Calculated properties

At the rev-vdW-DF2 level, tungsten mononitride (10-10) [P63mc] (thickness t = 10.1 Å) (remark: doubtful: it includes the strain energy of another functional's geometry) shows a surface energy per unit area of 1.57 J/m2.

At the PBEsol level, the (100) surface of NiAgIn4 [I422] (6.7 Å film) shows a surface energy per unit area of 0.67 J/m2.